Within HSE06-D3(BJ)//r²SCAN+rVV10, the reaction Al(acnac)2* + Hacnac(g) → Al(acnac)3* + H* (on O) (acnac = 4-iminopent-2-en-2-olate) at a top Al atom (originally bonded to 3 O) on clean amorphous Al2O3 surface (1.11 nm² cell) (remark: not checked against measurements; a state may be metastable; crowded by its periodic images; one patch of a glass that a learned potential made) is found to have a ΔE of ligand uptake of -1.09 eV. Within ωB97M-V//ωB97X-D3(BJ), the gas-phase dissociation [(AlBr3)2]⁻ (rearranged) → AlBr3⁻ + AlBr3 (remark: not checked against measurements) is found to have a ΔE of dissociation at 0 K of 1.46 eV.